Simulation summary

Calculations on orthorhombic As2 Ga1 In4 P3 (Imm2) with hybrid DFT (HSE06) yield a calculated band gap of 0.95 eV.